| crystal | space group | case | theory | remark | result |
|---|---|---|---|---|---|
| amorphous In-Zn-O with In:Zn = 2:1 | - | H atom (neighbours In at 1.77 Å (which has 4 O), In at 2.40 Å (5 O); nearest O at 2.75 and 2.79 Å) at an O vacancy holding one H (charge -1; as H on metal; the missing O was bonded to 3 In and 1 Zn; nearest metals In at 1.8 Å, In at 2.3 Å, Zn at 2.7 Å, In at 3.7 Å and In at 3.8 Å) | HSE06 on r2SCAN geometries | such values missed their lab check, which had only other elements; a learned potential made the glass; it may ionize in a larger cell; metals trap two of the electrons, and in HSE06 such forms are almost never as stable as charge +1 | ²H C_Q 0.050 MHz; quadrupole asymmetry parameter η 0.24 |
| displacement of 2 H₂O from [Pt(C₂H₇NO)(H₂O)₂]²⁺(aq) by C₂H₇NO(aq) to form [Pt(C₂H₇NO)₂]²⁺(aq) | - | ligand, in any protonation state: ethanolamine | ωB97M-V/SMD//B3LYP-D4 with 12 explicit outer waters | this method missed its lab check; the method's mean absolute error on like measurements is 2.5 log units | log10 K_assoc at T = 25 °C 11.9; standard molar Gibbs energy of reaction at 25 °C -68.0 kJ mol⁻¹ |
| triclinic ordered GeSe₀.₇₅S₀.₂₅ | P1̄ | substitutional Te on the S site, ordered structure, atoms exchanged with the bulk elements | r2SCAN+rVV10 with HSE06 band edges | not checked against measurements | formation energy (E_F = E_g/2) 0.65 eV; favoured charge state with the Fermi energy at the middle of the band gap 0.00 e |
| Al(Me-amd)(CH3)2 adsorbed on Al/Co-terminated CoAl(110) | - | Me-amd: N,N'-dimethylacetamidinate | rev-vdW-DF2 | this method missed its lab check on binding energies; a bond is so stretched that an adsorbate may be little more than its pieces | harmonic Gibbs free energy of adsorption at 10 Pa and 300 °C -0.11 eV; harmonic Gibbs free energy of adsorption at 10 Pa and 400 °C 0.21 eV |
| HBr/SiO₂(0001) (α-quartz, 7.0 molecules nm⁻² adsorbed on the clean siloxane-bridged surface) | - | surface area of 1.44 nm² per cell | r2SCAN+rVV10 | a rebuilt layer, which a real surface needn't reach | number of severed backbonds in the slab cell 14 |
| clean TiN(100) | - | Si atom (bonded to 2 C and 2 Cl, and to N of the surface) of intact adsorbed SiMe2Cl2, θ = 0.86 nm⁻² | r2SCAN+rVV10 | partly dissociated, with a bond stretched by over 18%; at best metastable, as a reacted form is lower | Si–C bond length 1.88 Å; minimum bond distance r_min(Si–Cl) 2.42 Å; maximum bond distance r_max(Si–Cl) 2.43 Å; d(Si–N_surf) 1.75 Å; vertical distance above the highest heavy atom of the adsorbate-free surface 2.0 Å |
| α-GaN | - | substitutional Mn on the Ga site next to a Ga vacancy defect, charge -2, spin 3/2, about Cs symmetry, nucleus: Ga with 4 N at 1.94 to 1.95 Å, 3.2 Å from the atom with the most spin, mean of 2 alike, the higher in isotropic coupling's size of 2 such | HSE | may be spin-contaminated; the isotropic part lacks core polarization | isotropic hf interaction constant a of ⁶⁹Ga 16.1 MHz; ⁶⁹Ga anisotropic hyperfine parameter b (A∥ = a + 2b) 1.31 MHz |
| aqueous [Ce(C₆H₈N₃O₂)(H₂O)₇]²⁺ ion | - | tricapped trigonal prismatic, doublet, ligand bound by 1 amine N and 1 carboxyl O, protonated at ring N; ligand, in any protonation state: L-histidinate | ωB97M-V/SMD//B3LYP-D4 with no outer waters | - | Ce–O(carboxyl) Wiberg bond index 0.42; Ce–ligand Wiberg bond order (amine N donor) 0.33; Ce–O_w Wiberg bond index (min) 0.25; max. WBI(Ce–OH2) 0.33 |